DFT results

Q: What does r2SCAN on HSE06 geometries give for a Si substitutional on Hf complexed with H at an interstitial site in ordered Hf₀.₅Zr₀.₅O₂ [Pc] (polar orthorhombic phase, Hf and Zr in alternate (001) planes, charge 0, spin 1/2, about C1 symmetry, nucleus: O with 1 Si at 1.64 Å, 1 Hf at 2.21 Å and 1 Zr at 2.22 Å, 1.64 Å from the atom with the most spin) (remark: this charge is never the stable one)?
A: The N↑ − N↓ in the atom's Voronoi cell is 0.071 electrons.

Task: estimate the DD-PBE0 on HSE06 geometries result for Au at an interstitial site in 4H-silicon carbide [P6₃mc] (4H polytype, charge +2, spin 1/2, about Cs symmetry, nucleus: Au with 4 C at 2.04 to 2.38 Å and 1 Si at 2.31 Å, part of the defect, 2.1 Å from the atom with the most spin).
Answer: N↑ − N↓ in the atom's Voronoi cell 0.165 electrons

Q: What does DFT-HSE06 give for a Zr substitutional on Hf complexed with the O self-interstitial in monoclinic hafnium oxide (charge +1, spin 1/2, about C1 symmetry, nucleus: Zr with 8 O at 2.10 to 2.29 Å, part of the defect, 2.18 Å from the atom with the most spin) (remark: this charge is never the stable one)?
A: The N↑ − N↓ in the atom's Voronoi cell is -0.014 electrons, the PAW-sphere s spin population of the atom is -0.003 electrons, the PAW-sphere p spin population of the atom is -0.001 electrons and the atomic d spin population ρd (PAW sphere) is -0.010 electrons.

Q: What does DD-PBE0 on HSE06 geometries give for a substitutional Ga impurity complexed with Co at an interstitial site in diamond cubic silicon [Fd-3m] (charge 0, spin 1, about C3v symmetry, nucleus: Si with 4 Si at 2.36 to 2.39 Å and 1 Co at 2.75 Å, 2.75 Å from the atom with the most spin, mean of 3 alike)?
A: The N↑ − N↓ in the atom's Voronoi cell is -0.001 electrons.

Q: What does PBEsol on HSE06 geometries give for a Zr substitutional on Si complexed with F at an interstitial site in α-quartz silica [P3₂21] (charge 0, spin 1/2, about C1 symmetry, nucleus: Si with 4 O at 1.60 to 1.67 Å, 1.67 Å from the atom with the most spin)?
A: The N↑ − N↓ in the atom's Voronoi cell is -0.008 electrons.